Simulation summary

1. Cd5SSe2Te2 in R3m, no. 160: PET-OMAD-S+D3(BJ) (machine-learned potential) atomic volume 28.7 Å³ per atom
2. ZrCdS3 in R-3c, no. 167: PET-MAD-S 1.6 (machine-learned potential) atomic volume 22.4 Å³ per atom
3. TaSi3C4 in P3m1, no. 156: DFT (PBE) atomic volume 11.5 Å³ per atom
4. ordered Zr0.5Ti0.5Si in P21/m, no. 11: PET-MAD-S 1.6 (machine-learned potential) atomic volume 16.3 Å³ per atom